PBEsol gives RhCoZnAl [F-43m, cubic] a lowest optical phonon at the zone centre (negative if imaginary) of 210.5 cm⁻¹.
PBEsol predicts that Y₂PdSe [R-3m, rhombohedral] has a lowest optical phonon at the zone centre (negative if imaginary) of 100.4 cm⁻¹.
PBEsol predicts that Pb₂HfRuO₆ [I4/m, tetragonal] has a lowest optical phonon at the zone centre (negative if imaginary) of -60.31 cm⁻¹.
Stillinger-Weber (force field) predicts that HgZn₂S₃ [P3m1, trigonal] has a lowest optical phonon at the zone centre (negative if imaginary) of 56.31 cm⁻¹.
PBEsol gives HfAgGe2 [P4/nmm] a lowest optical phonon at the zone centre (negative if imaginary) of 75.01 cm⁻¹.
MACE-MPA-0 (machine-learned potential) predicts that Y₃AgCu₂ [P4/mmm, tetragonal] has a lowest optical phonon at the zone centre (negative if imaginary) of 63.55 cm⁻¹.
PBEsol predicts that Ba₄SbBr₅ [C2/m, monoclinic] has a lowest optical phonon at the zone centre (negative if imaginary) of 19.20 cm⁻¹.
optPBE-vdW gives SrAgIn₂ [R-3m, rhombohedral] a lowest optical phonon at the zone centre (negative if imaginary) of 44.70 cm⁻¹.